formula, space group, system, method, remark, result
Ti3O5, C2/m, -, r²SCAN, -, G-modulus 82 GPa; elastic modulus (E) 215 GPa
trigonal GdSnSbO6, No. 149, -, r²SCAN, the magnetic order is undecided, max. atomic moment 6.88 μ_B; volume magnetization μ_0M 0.68 T; min(E_non-FM) − E_FM 0.0 meV per magnetic atom
GdZn, Pm-3m, (111) surface, r²SCAN, -, γ_surf 1.19 J/m2
monoclinic Sb2POF13, No. 14, -, r2SCAN+rVV10, -, incompressibility 13 GPa